Computed values

3C-silicon carbide in F-43m, substitutional La on the Si site (La(Si)) by r2SCAN with HSE06 band edges (remark: less sure for a partly filled d or f shell; this method missed its lab check) => transition level above valence band (0/-1) 1.52 eV, transition level below conduction band (0/-1) 0.71 eV
polar orthorhombic hafnia in Pca21, complex of an O-site vacancy and an O-site vacancy (V(O)–V(O)), in its lowest form at each charge by DD-r2SCAN (remark: the pair may not be bound; a doubtful electronic state; not checked against measurements) => transition level above valence band (+2/+1) 4.13 eV, pressure coefficient of the transition level's height above the valence band (+2/+1) -12 meV/GPa, pressure coefficient of the transition level's depth below the conduction band (+2/+1) 23 meV/GPa
P on S's site beside a vacancy of S in the same plane in free-standing monolayer 2H-MoS2 by rev-vdW-DF2 (remark: such values missed their lab check) => transition level above valence band (-1/-2) 2.49 eV, transition level below conduction band (-1/-2) -0.77 eV, transition level relative to the vacuum level (-1/-2) -3.67 eV